Simulation summary

β-Si3N4 (0001) facet functionalized with NH2 at 6.0/nm² and NH at 6.0/nm², N atom (in C4H12NSi; bonded to H, C and Si; accepting an H bond from N) of the adsorbed product of the step N-H* + SiH2(NHtBu)2 → N-SiH2(NHtBu)* + tBuNH2, coverage 0.67 per nm² by r2SCAN on r2SCAN+rVV10 geometries (remark: the product may have lower forms) → N Bader charge (ground state) -1.57 e, q_Bader(N) with the core hole (hole charge included) -1.35 e, ΔN_Bader of the adsorbate (core-hole state minus ground state, overestimates charge transfer) 0.12
w-aluminum nitride, substitutional Se on the N site, charge +1, atom: N with 5 Al at 1.92 to 2.48 Å, 4.8 Å from the defect by DFT (r2SCAN) → net Bader charge on N in the ground state -2.42 e, Bader charge difference Δq of N (defective minus pristine crystal) -0.02 e
wurtzite gallium nitride, substitutional As on the Ga site, charge 0, atom: N with 4 Ga at 1.87 to 2.21 Å, 2.7 Å from the defect by DFT (r2SCAN) → net Bader charge on N in the ground state -1.61 e, Bader charge difference Δq of N (defective minus pristine crystal) 0.00 e
α-cristobalite SiO2 (101) with silanol number αOH = 4.9 nm⁻² (single silanols), N atom (in Cl2H2MoNO; bonded to 2 H and Mo; donating an H bond to O) of the adsorbed product of the step O-MoOCl3* + NH3 → O-MoOCl2(NH2)* + HCl (earlier: MoOCl4 binds at O-H and loses Cl as HCl), coverage 0.61 per nm² by r2SCAN on r2SCAN+rVV10 geometries (remark: the product may have lower forms) → N Bader charge (ground state) -1.22 e